Simulation summary

We ran TM on a neutral gallium antisite on the iridium site (10-fold site) in monoclinic intermetallic Y4Ir4Ga in No. 12 (relative to the pure elements, supercell of 27 atoms) (remark: doubtful: it includes the strain energy of another functional's geometry) and found that its defect formation energy is 0.42 eV.